AlGaTe₅ (space group I-4, #82); DFT-LDA; bulk modulus: 27 GPa
Hf₃Zr₂Ti₂N₇ (space group C2/m, #12); r2SCAN meta-GGA; bulk modulus: 272 GPa
Sr₂NiCu (space group P6₃/mmc, #194); DFT (PBEsol); bulk modulus: 26 GPa
ZrPd₅Ag₂ (space group I4/mmm, #139); EAM (force field); bulk modulus: 132 GPa
Ba₄GeTeIBr (space group P2/m, #10); r2SCAN meta-GGA; bulk modulus: 22 GPa
La₂Ni₂Zn (space group C2/m, #12); r2SCAN meta-GGA; bulk modulus: 74 GPa
Zr₆RuSe₂ (space group P-62m, #189); DFT (PBEsol); bulk modulus: 133 GPa
La2AgCu (space group Pmn21); DFT (PBEsol); bulk modulus: 56 GPa
CrFeCo₂ (space group I-4m2, #119); MACE-MPA-0 (machine-learned potential); bulk modulus: 170 GPa
In₃GaAlSb₅ (space group Imm2, #44); MACE-MPA-0+D3(BJ) (machine-learned potential); bulk modulus: 49 GPa
CrIr3Ru2 (space group Amm2); MACE-MPA-0 (machine-learned potential); bulk modulus: 361 GPa
Cs₂IBr₃F₂ (space group I4mm, #107); PET-MAD-S 1.6 (machine-learned potential); bulk modulus: 15 GPa
Zr₃NbPd₂ (space group P4/mmm, #123); PET-OMat-S (machine-learned potential); bulk modulus: 125 GPa
RaCoO₆At (space group P312, #149); DFT (PBEsol); bulk modulus: 93 GPa
Zr3SiN (space group Cmcm); DFT (PBEsol); bulk modulus: 174 GPa
MnRhCoGa (space group F-43m, #216); r2SCAN meta-GGA; bulk modulus: 170 GPa
GaAlAsSb (space group R3m, #160); DFT (PBEsol); bulk modulus: 60 GPa
MgZr₃Pt₂PdAl₂ (space group Amm2, #38); MACE-MPA-0 (machine-learned potential); bulk modulus: 134 GPa
ScBiSe₃ (space group Cm, #8); SevenNet-0+D3(BJ) (machine-learned potential); bulk modulus: 31 GPa
PtTa₂S₆ (space group C2/m, #12); rVV10; bulk modulus: 49 GPa
Mg6NiO8 (space group Fm-3m); PBEsol+U; bulk modulus: 151 GPa
Cs₂SrSn₂Se₄ (space group C2/m, #12); PET-MAD-S 1.6 (machine-learned potential); bulk modulus: 20 GPa
La₄Y₄Sc (space group I4/mmm, #139); r2SCAN meta-GGA; bulk modulus: 33 GPa
MgCd2Y3Cu3 (space group Amm2); PET-MAD-S 1.6 (machine-learned potential); bulk modulus: 63 GPa